Simulation summary

r2SCAN+rVV10 gives SrO-ended tetragonal SrTiO3(001) after HCl adsorption at 9.9 per nm² on the bare surface (A = 1.21 nm² per surface cell) (remark: a rebuilt layer, which a real surface needn't reach; from a provisional projection) a mean ICOHP of the intact back bonds to Sr, Ti before the modification (surface O bonded to 1 H of the added atoms) of -2.69 eV and a mean ICOHP of the intact back bonds to Sr, Ti after the modification (surface O bonded to 1 H of the added atoms) of -2.00 eV.